First-principles data

1. Ba2ZnSe3 in Pnma: r2SCAN+rVV10 shifted to the HSE06 gap long-wavelength limit of the optical refractive index n∞ 2.37, electronic dielectric constant 5.61, RI at 589 nm 2.52, optical anisotropy Δn in the long-wavelength limit 0.041, birefringence Δn at 589 nm 0.052, direct absorption edge (α = 1 μm⁻¹) 2.77 eV
2. tetragonal Ba2Pd3InSn4 intermetallic in P-4m2, No. 115: r²SCAN average net Bader charge per Ba atom 1.26 e, average net Bader charge per Pd atom -0.84 e, average net Bader charge per In atom 0.05 e, average net Bader charge per Sn atom -0.01 e